Within MS-PBEl, Ta3Nb2Au (Cmmm, #65) (remark: doubtful: it includes the strain energy of another functional's geometry) is found to have an E_mix (ref. Nb5Au and Ta5Au, both Cmmm) of -14.98 meV per atom.